First-principles data

We ran DFT-HSE06 on gadolinium incorporated on the aluminum sublattice in magnesium aluminium oxide spinel [Fd-3m] (remark: this charge state isn't settled) and found that its Gd–O nearest-neighbour bond length for charge 0 is 2.20 Å and its gadolinium displacement from the lattice site in the 0 charge state is 0.01 Å.